Relaxed structures from a DFT study of the recoil ejection of OH from the surface of hydroxylated wurtzite ZnO(0001), with 5.6 bridging OH per nm²

They can include metastable forms, forms that only their symmetry keeps from distorting, and reference structures, such as a clean host or a free molecule. Many lattices were held, and may come from another functional. Learned potentials proposed many of the starting structures, and made any amorphous part.

A slab (12 H, 54 O and 48 Zn atoms), relaxed in r2SCAN with the first 54 atoms held:
114
Lattice="11.174 0 0 -5.587 9.677 0 0 0 25.7" pbc="T T F"
H 0.863 1.576 2
H 6.45 1.576 2
H 0.863 4.802 2
H 6.45 4.801 2
H 0.863 8.027 2
H 6.45 8.027 2
O 0.86 1.577 2.964
O 6.447 1.577 2.964
O 3.672 3.197 2.997
O 9.259 3.197 2.997
O 0.86 4.803 2.964
O 6.447 4.803 2.964
O -1.915 6.423 2.997
O 3.672 6.423 2.997
O 0.86 8.028 2.964
O 6.447 8.029 2.964
O -1.915 9.648 2.997
O 3.672 9.649 2.997
Zn 4.475 1.585 3.592
Zn 10.062 1.585 3.592
Zn 1.898 3.19 3.626
Zn 7.486 3.19 3.626
Zn -1.112 4.81 3.592
Zn 4.475 4.81 3.592
Zn -3.688 6.416 3.626
Zn 1.898 6.416 3.626
Zn -1.112 8.036 3.592
Zn 4.475 8.036 3.592
Zn -3.688 9.642 3.626
Zn 1.898 9.642 3.626
O 4.606 1.587 5.586
O 10.193 1.587 5.586
O 1.751 3.179 5.559
O 7.339 3.179 5.559
O -0.981 4.812 5.586
O 4.606 4.812 5.586
O 1.752 6.405 5.559
O 7.339 6.405 5.559
O -0.981 8.038 5.586
O 4.606 8.038 5.586
O -3.836 9.63 5.559
O 1.752 9.63 5.559
Zn 3.638 3.2 6.166
Zn 9.225 3.2 6.166
Zn -1.949 6.425 6.166
Zn 3.638 6.425 6.166
Zn -1.949 9.651 6.166
Zn 3.638 9.651 6.166
Zn 0.864 1.565 6.272
Zn 6.451 1.565 6.272
Zn 0.864 4.791 6.272
Zn 6.451 4.79 6.272
Zn 0.864 8.016 6.272
Zn 6.451 8.016 6.272
O 3.58 3.189 8.136
O 9.167 3.189 8.136
O -2.012 6.419 8.139
O 3.575 6.419 8.139
O -2.002 9.638 8.139
O 3.585 9.637 8.138
O 0.888 1.566 8.24
O 6.476 1.566 8.24
O 0.885 4.793 8.24
O 6.473 4.793 8.241
O 0.89 8.025 8.238
O 6.478 8.025 8.238
Zn 4.556 1.578 8.693
Zn 10.142 1.578 8.693
Zn -1.036 4.806 8.691
Zn 4.551 4.806 8.691
Zn -1.023 8.025 8.698
Zn 4.565 8.024 8.697
Zn 1.783 3.176 8.982
Zn 7.37 3.176 8.983
Zn 1.764 6.411 8.987
Zn 7.351 6.411 8.988
Zn -3.802 9.632 8.989
Zn 1.786 9.631 8.988
O 4.534 1.586 10.627
O 10.121 1.583 10.626
O -1.049 4.798 10.627
O 4.54 4.8 10.626
O -1.031 8.033 10.632
O 4.557 8.033 10.631
O 1.785 3.188 10.998
O 7.372 3.187 11
O 1.806 6.412 10.999
O 7.392 6.412 11.001
O -3.784 9.645 11.004
O 1.802 9.644 11.003
Zn 3.701 3.195 11.33
Zn 9.288 3.191 11.33
Zn -1.856 6.419 11.326
Zn 3.732 6.42 11.326
Zn -1.859 9.645 11.33
Zn 3.726 9.643 11.33
Zn 0.661 1.582 11.621
Zn 6.249 1.582 11.621
Zn 0.672 4.798 11.622
Zn 6.259 4.798 11.622
Zn 0.695 8.027 11.619
Zn 6.282 8.028 11.62
O -0.32 3.192 12.746
O 5.265 3.196 12.748
O -0.295 6.416 12.744
O 5.291 6.416 12.745
O 5.28 9.647 12.749
O -0.303 9.651 12.75
H -0.447 3.186 13.702
H 5.137 3.197 13.703
H -0.432 6.409 13.698
H 5.154 6.41 13.7
H 5.142 9.646 13.704
H -0.44 9.656 13.704
